Simulation summary

[r²SCAN] Ti₅TaC₆ [C2/m, #12], (101̄) surface plane (remark: on (10−1), N next to Ti, H to C and Ti): ΔE‡_diss from NH₃(g) (r²SCAN) = 0.34 eV, dissociation barrier of adsorbed NH₃ (r2SCAN) = 1.23 eV, NH₃ dissociation TS energy (r2SCAN) = 0.34 eV